{"formula": "intermediate species in the vapor-phase ligand exchange of HfF₄ with BCl₃ producing HfClF₃ and BCl₂F", "case": "S = 0, new bonds formed and old bonds not yet broken", "xc": "ωB97X-D3(BJ)", "B-F bond distance (bond that forms during the reaction) [angstrom]": 1.44, "Mayer bond order (MBO) of the B–F bond created during the reaction": 0.89}